Simulation summary

| crystal | symmetry | functional | electron band mass [m_e] |
|---|---|---|---|
| ScNbO4 | Cmmm | mBJ | 0.96 |